Computed values

a Si vacancy near the interface of HfO2/SiO2 on Si0.75Ge0.25(001) strained to Si, 4.5 Å into the Si0.75Ge0.25 from interface 4, the lower (001) face of Si0.75Ge0.25 against SiO2, at a site bonded to 1 Ge + 3 Si
functional: DFT (r2SCAN)
remark: one site in one model; includes a wider rearrangement of the stack; not converged with the cell's size; the same calculation in HSE06 missed its lab check
Hubbard U of the defect level, U_eff, with q = 0 as the middle charge state: 0.30 eV
Hubbard U of the defect level, U_eff, with q = -1 as the middle charge state: 0.41 eV

Mo(acac)3(ads) → Mo(acac)2(ads) + acac(ads) on CH₃-precovered Mo(110) (4.6 CH₃/nm²), 1.75 nm² cell, acac: acetylacetonate
functional: harmonic transition-state theory on optB88-vdW//rev-vdW-DF2
remark: the same calculation in rev-vdW-DF2 missed its lab check on clean surfaces' barriers; may be too fast, as any rise to the separated fragments isn't counted
log10 of the forward rate coefficient in s⁻¹ at 200 °C: -2.0
log10 of the forward rate coefficient in s⁻¹ at 300 °C: 0.6
log10 of the forward rate coefficient in s⁻¹ at 400 °C: 2.5

gas-phase dissociation AsH(NEtMe)2 → As(NEtMe)2 + H
functional: B2GP-PLYP-D3(BJ)//ωB97X-D3(BJ)
remark: not checked against measurements
bond dissociation energy at 0 K: 2.79 eV

an As vacancy near the interface of Al2O3 on In-terminated InAs(001), 2.0 Å into the InAs from interface 1, the upper cation-terminated (001) face of InAs against Al2O3
functional: hybrid DFT (HSE06)
remark: one site in one model; one charge is only metastable; includes a wider rearrangement of the stack; this method missed its lab check
trap energy ET − EV for the -2/-3 transition, with respect to the InAs valence band: 1.13 eV

monoclinic HfO2 (space group P21/c), Sc on Hf's site next to Sc on Hf's site, in its lowest form at each charge
functional: hybrid DFT (HSE06)
remark: not checked against measurements
lowest principal value of the force dipole tensor at defect charge q = 0 (positive when it dilates the crystal): -4.6 eV
second-largest principal component of the elastic dipole tensor for charge state 0 (positive if the defect expands the lattice): -0.4 eV
elastic dipole tensor, max. principal value (q = 0, > 0 for expansion): 4.6 eV

GaEt3 adsorbed on fluorinated monoclinic ZrO2(-111), with 18.0 F per nm², coverage 0.75 per nm², intact
functional: HSE06-D3//r²SCAN+rVV10
remark: not checked against measurements; the surface is metastable, as it has a lower form
adsorbate binding energy Eb (more negative = stronger binding): -0.84 eV

Al₂SiO₅ in non-crystalline form, reaction Al-O + HBr → Al-Br + H-O of one molecule with one Al-O bond, at one 1.75 Å bond picked as typical, with the attacked Al bonded to 4 O, and the leaving O to 3 Al at angles of 93° and 146° to the bond, in the product
functional: r²SCAN+rVV10
remark: a learned potential made the glass; other bonds change too; the molecule splits at another bond first
net atomic charge on the attacked Al (Bader): 2.46 e
QTAIM charge of the leaving O atom: -1.52 e
Bader charge on the Br atom of the molecule: -0.77 e
atoms-in-molecules (AIM) net charge of the transferred hydrogen: 0.65 e

gas-phase dissociation Hf(NMe2)3(OSiH3)⁺ → Hf(NMe2)2(OSiH3) + NMe2⁺ (rearranged)
functional: ωB97M-V//ωB97X-D3(BJ)
remark: not checked against measurements
0 K dissociation energy: 2.70 eV

(Zn, Hf)-codoped w-GaN with Zn on 8.33% and Hf on 8.33% of cation sites, (0001) film at +2% biaxial strain, one quasi-random Ga40Zn4Hf4N48 cell
functional: DFT (r2SCAN)
remark: not checked against measurements
kt²: 5.6 %

corundum (Al₂O₃), Ga_{Al}-N_{O}, charge +2, spin 1/2, about C1 symmetry
functional: r²SCAN on HSE06 geometries
net spin magnetization summed over all Al sites: 0.02 electrons
net spin magnetization summed over all Ga sites: 0.00 electrons
net spin magnetization summed over all N sites: 0.71 electrons
net spin magnetization summed over all O sites: 0.28 electrons

clean Si(001)-2×1, band of the antisymmetric deformation of SiH3 bonded to C (mixed with the umbrella of SiH3 bonded to C; 2 modes per cell) at the reacting site after the step SiH4(g) → SiH3* + H* (at the two atoms of one dimer (bare Si and bare C)), 2.4 nm² cell
functional: DFT (PBEsol)
remark: not checked against measurements; another conformer than in r2SCAN+rVV10; the product may have lower forms
absolute IR intensity A per cell (E-field perpendicular to the surface): 0.8 km/mol

H diffusion along the coincident-site Ir(111)/SiO₂(0001) heterointerface (O-terminated α-quartz SiO₂), matched at 13:4 surface cells, rotated by 13.9°, SiO2 strained by -0.4% and -0.4%
functional: DFT (r2SCAN)
remark: this method missed its lab check; an idealized interface
total activation energy for diffusion along [1̄01]: 0.77 eV
total activation energy for diffusion along [12̄1]: 0.77 eV
activation energy in the easiest direction minus the bulk value: 0.47 eV
Qgb − Qv + E_seg (minimum over directions, E_seg < 0 for segregation): -1.90 eV